Calculated properties

When SrGeF6 (R-3m) is calculated with r²SCANh, the calculated direct gap E_g,dir is 7.835 eV.